Computed values

monoclinic CaRh₂O₄ (P2/m), temperature: 300, grain: 20 by Boltzmann equation in r²SCAN → orientation-averaged phonon thermal conductivity at 300 K from r²SCAN Boltzmann transport calculations 25.54 W/m·K, minimum over directions of the lattice thermal conductivity κl at 300 K from r2SCAN Boltzmann transport 7.35 W/m·K, ratio of κL in the most conductive direction to that in the least conductive at 300 K (Boltzmann transport, r²SCAN) 5.79, r2SCAN Boltzmann-equation mean phonon linewidth relative to frequency at 300 K 0.7 %, r2SCAN BTE coherent share of κ_lat at 300 K 1 %, phonon thermal conductivity for 20 nm grains at 300 K calculated with r2SCAN 8.7 W/m·K